| crystal | case | method | remark | distance of closest approach (at 1 eV) [Å] | distance of closest approach (at 3 eV) [Å] | distance of closest approach (at 10 eV) [Å] | distance of closest approach (at 30 eV) [Å] | distance of closest approach (at 100 eV) [Å] |
|---|---|---|---|---|---|---|---|---|
| an isolated pair of neutral Sc and Hf atoms | lowest electronic state found, head-on collision, by centre-of-mass energy | scalar-relativistic PBE0 | not checked against measurements; lacks spin-orbit coupling, which matters here | 1.869 | 1.753 | 1.558 | 1.335 | 1.065 |
| isolated neutral Pt–Pb atom pair | lowest electronic state found, head-on collision, by centre-of-mass energy | scalar-relativistic CCSD(T) | not checked against measurements; lacks spin-orbit coupling, which matters here | 1.937 | 1.881 | 1.753 | 1.569 | 1.311 |